First-principles data

compound; symmetry; case; theory; remark; result
ScAl; Pm-3m; Ir on Sc's site; optB86b-vdW on r2SCAN geometries; "not checked against measurements; may not be converged with the cell's size"; solution energy of Ir relative to bulk Ir and bulk Sc -0.07 eV
hexagonal WC (tungsten carbide); P-6m2; point defect Bi_C; DFT-r2SCAN; -; "Bader charge on Bi -0.20 e; magnetic moment on the Bi atom 0 Bohr magnetons; V_rel 21.7 Å^3; d_min(Bi-W) 2.45 Å; d_min(Bi-C) 2.87 Å"
Zn0.67Mg0.33O (wurtzite), Si content 4.17% of cation sites, compensating cation vacancies 4.17% of cation sites; -; σ = 0, monodomain, single SQS configuration, Zn28Mg16Si2O48; DFT-PBEsol; not checked against measurements; "elastic stiffness C11 176 GPa; elastic stiffness C12 100 GPa; elastic stiffness C13 85 GPa; elastic stiffness C33 156 GPa; elastic stiffness C44 39 GPa"
O adatom on Ru(0001) with 3.1 Me-amd per nm² preadsorbed; -; 1.59 nm² cell, Me-amd: N,N'-dimethylacetamidinate; optB88-vdW//rev-vdW-DF2; "the same calculation in rev-vdW-DF2 missed its lab check on clean surfaces; the clean surface's cell may differ in width"; shift in adsorption energy vs. the clean surface (positive if weaker) 0.02 eV
transition state of the gas-phase oxidative addition CuCp + H2O → CuHCp(OH); -; on the singlet surface; ωB97X-D3(BJ); -; "magnitude of the imaginary wavenumber 725 cm-1; Hirshfeld charge of the first reactant fragment 0.26 e"
monoclinic ZrO2; P21/c; Pt on Zr's site, charge +2, spin 1, about C1 symmetry, nucleus: Zr with 7 O at 2.05 to 2.28 Å, 3.72 Å from the atom with the most spin; DFT-HSE06; "hardly checked against measurements for such a metal; a lower, rearranged state exists; the isotropic part is numerically unsure by about 3 MHz; the isotropic part lacks core polarization"; "zirconium-91 principal hyperfine coupling (smallest in magnitude) -4.94 MHz; intermediate-magnitude principal value of the ⁹¹Zr hyperfine tensor -5.22 MHz; largest-magnitude principal value of the ⁹¹Zr hyperfine tensor -8.51 MHz"
reaction Rh(cod)(Cp)* → Rh(cyclo[CCH2CH2CHCHCH2CH2CH])(Cp)* + H* on Rh(211) precovered with 7.9 O per nm²; -; 1.78 nm² cell, cod: 1,5-cyclooctadiene; harmonic transition-state theory on rev-vdW-DF2; "this method missed its lab check on clean surfaces' barriers; the barrier may be too high, as the path starts above the reactants' lowest state; the layer rearranges into a higher form than its reference, and a lower one may exist; may be too fast, as any rise to the separated fragments isn't counted"; log10 of the reactive sticking probability at 300 °C, assuming no blocking by the layer -4.0
ferroelectric orthorhombic hafnium oxide; -; F_O–Al_Hf pair, defect charge +1, S = 1/2, O position (3 × Hf, d_avg = 2.10 Å), ~C1 point symmetry; PBEsol on HSE06 geometries; "a lower, rearranged state exists; the electron may be partly the host's own"; "summed spin population Σρ(Al) -0.01 electrons; summed spin population Σρ(F) 0.00 electrons; summed spin population Σρ(Hf) -0.01 electrons; summed spin population Σρ(O) 1.02 electrons"